When CoAlO3 (P21/m) is calculated with r2SCAN+U+rVV10, the computed min. direct gap is 2.53 eV.
When ScTi2N3 (P-3m1) is calculated with r2SCAN meta-GGA, the volume is 10.0 A^3/atom.
We ran r2SCAN meta-GGA on CdS4Y2 thiospinel and found that its crystal density is 3.91 g/cc, its energy above the lowest-energy combination of other phases is -2 meV/atom and its cohesive energy per atom is 4.97 eV/atom. Experimentally, it has a density of 3.94 g/cm³ (spinel, calculated from X-ray cell).
We ran r2SCAN meta-GGA on the (001) surface of HgAu2GeSeS3 (Cm) (remark: may be polar) and found that its γ_surf is 0.70 J/m2.